When rhombohedral Y₂MgRu₃ (R3̄m, #166) is calculated with DFT-r2SCAN (remark: the magnetic order is undecided), the magnetization M is 0.3 μ_B/atom. We ran DFT-HSE06 on CsTaF6 (Fm-3m) and found that its magnetization M is 0.0 μ_B/atom. We ran r²SCAN+D4 on monoclinic N₂S₃O₅ (Cm, #8) and found that its magnetization M is 0.0 μ_B/atom. We ran DFT-r2SCAN on cubic Ni₃Bi₂S₂ (I2₁3, #199) and found that its magnetization M is 0.0 μ_B/atom. When rhombohedral Li₂MgF₄ (R3m, #160) is calculated with DFT-r2SCAN, the magnetization M is 0.0 μ_B/atom. We ran DFT-PBE on tetragonal Cs₂NaSe₂ (I4/mmm, #139) and found that its magnetization M is 0.0 μ_B/atom. We ran DFT-r2SCAN on rhombohedral cesium dichloroiodate (R3̄m, #166) and found that its magnetization M is 0.0 μ_B/atom. We ran r²SCANh on cubic Sr₂CaTeO₆ (Fm3̄m, #225) and found that its magnetization M is 0.0 μ_B/atom. When hexagonal SrP (P6̄2m, #189) is calculated with DFT-r2SCAN, the magnetization M is 0.0 μ_B/atom. We ran DFT-r2SCAN on trigonal Th₂HfO₆ (P3̄m1, #164) and found that its magnetization M is 0.0 μ_B/atom. When AlH3 (Cmcm) is calculated with DFT-r2SCAN, the magnetization M is 0.0 μ_B/atom. We ran DFT-r2SCAN on FeGaF6 (R-3) and found that its magnetization M is 0.0 μ_B/atom. When monoclinic Os₂O₅ (C2/c, #15) is calculated with DFT-r2SCAN, the magnetization M is 0.0 μ_B/atom. When cubic BeIn₂O₄ (Fd3̄m, #227) is calculated with DFT-PBE, the magnetization M is 0.0 μ_B/atom. When monoclinic HfTiS₆ (Pm, #6) is calculated with HSE06+D3, the magnetization M is 0.0 μ_B/atom. We ran DFT-HSE06 on monoclinic BeGeN₂ (Pm, #6) and found that its magnetization M is 0.0 μ_B/atom.